DFT results

Compound & Case & Theory & Remark & Length of the breaking Ir-O bond in the transition state [angstrom] & Transition-state imaginary-mode wavenumber with immobile slab atoms, sign dropped [1/cm] & net atomic Bader charges summed over the adsorbate in the transition state [e] & ZPE correction to E$_a$,fwd [eV] \\
\hline
surface step Ir(acac)3* → Ir(acac)2* + acac* on a slab of Ir(111) carrying 3.7 preadsorbed CO per nm² & 1.61 nm² cell, acac: acetylacetonate & rev-vdW-DF2 & DFT didn't follow the whole path & 2.06 & 68 & -0.01 & 0.02 \\